First-principles data

CuYBaSe3 (Cmcm, no. 63) / r2SCAN+rVV10 / E_f: -1.86 eV/atom
NpCuBaS3 (Cmcm, no. 63) / r2SCAN / volumetric mass density: 6.11 g/cm^3 / cohesion energy: 5.05 eV/atom
Ba2RuH6 (Fm-3m) / HSE06 / net spin moment: 0.00 μ_B/atom
Ir3EuP (I4/mmm, no. 139) / r2SCAN / volumetric mass density: 14.84 g/cm^3 / formation energy with respect to competing phases: 30 meV atom⁻¹ / cohesion energy: 6.09 eV/atom / density of states at the Fermi energy: 0.67 per eV per atom
AlLi2NaF6 (P4_2/n, no. 86) / r2SCAN / volumetric mass density: 3.04 g/cm^3 / formation energy with respect to competing phases: 12 meV atom⁻¹ / cohesion energy: 4.76 eV/atom
Mn5Ge3N (P6_3/mcm, no. 193) / r2SCAN / E_f: -0.23 eV/atom
XeF9B (P4/n, no. 85) / r2SCAN+D4 / E_f: -1.59 eV/atom
AgBAs2S5 (P2, no. 3) / r2SCAN / net spin moment: 0.00 μ_B/atom